Simulation summary

- ZnSnSbAs [Cc]: r2SCAN+rVV10 elastic shear modulus 31 GPa, elastic modulus 79 GPa
- TaCaO2N [Pmc21]: r2SCAN+rVV10 elastic shear modulus 110 GPa, elastic modulus 274 GPa
- scandium tungsten carbide Sc5W2C7 [Cmmm]: r2SCAN+rVV10 elastic shear modulus 112 GPa, elastic modulus 281 GPa
- γ′-AlCu3: r²SCAN elastic shear modulus 53 GPa, elastic modulus 143 GPa; vs lab value: AlCu3 (bcc, Im-3m): Young's modulus 81.4 GPa (polycrystal, 873 K)
- Hf3MoCu2 intermetallic [Cmmm]: r²SCAN elastic shear modulus 50 GPa, elastic modulus 134 GPa
- Ac2ZnIn [Fm-3m]: r²SCAN elastic shear modulus 21 GPa, elastic modulus 53 GPa
- yttrium aluminum selenide YAlSe3 [Pm]: r2SCAN+rVV10 elastic shear modulus 19 GPa, elastic modulus 47 GPa
- terbium aluminum carbide Tb3AlC [Pm-3m]: r2SCAN+rVV10 elastic shear modulus 66 GPa, elastic modulus 157 GPa
- Nb3SeS3 [P63/m]: r2SCAN+D4 elastic shear modulus 51 GPa, elastic modulus 129 GPa
- Sc4Ga3Si [Pmm2]: r²SCAN elastic shear modulus 57 GPa, elastic modulus 141 GPa
- HfMn6Sn6 intermetallic [P6/mmm]: r²SCAN elastic shear modulus 52 GPa, elastic modulus 123 GPa
- thallium copper telluride TlCuTe2 [I-42d]: r2SCAN+rVV10 elastic shear modulus 18 GPa, elastic modulus 48 GPa
- half-Heusler ZnNiSb: GGA-PBEsol elastic shear modulus 42 GPa, elastic modulus 113 GPa
- LiSr3Pd intermetallic [Pnma]: r²SCAN elastic shear modulus 6 GPa, elastic modulus 15 GPa
- PtN2 [Pa-3]: r²SCAN elastic shear modulus 205 GPa, elastic modulus 506 GPa
- LiMnFeO4 [Imma]: r2SCAN+U elastic shear modulus 73 GPa, elastic modulus 186 GPa
- Hf2GaSi [P21/m]: r²SCAN elastic shear modulus 91 GPa, elastic modulus 225 GPa
- LiRhCu2 intermetallic [Cmmm]: r²SCAN elastic shear modulus 49 GPa, elastic modulus 132 GPa
- hafnium cobalt phosphide HfCoP [Pnma]: r²SCAN elastic shear modulus 131 GPa, elastic modulus 329 GPa
- indium selenide In6Se7 [P21/m]: r²SCAN elastic shear modulus 19 GPa, elastic modulus 50 GPa
- hexagonal K2GeF6 [P63mc]: r²SCAN elastic shear modulus 15 GPa, elastic modulus 39 GPa
- lanthanum rhodium antimonide LaRh6Sb4 [P-6m2]: r²SCAN elastic shear modulus 50 GPa, elastic modulus 137 GPa
- scandium hafnium nitride ScHf6N [C2/c]: GGA-PBEsol elastic shear modulus 69 GPa, elastic modulus 173 GPa
- Mn3Fe intermetallic [P4/mmm]: r²SCAN elastic shear modulus 78 GPa, elastic modulus 189 GPa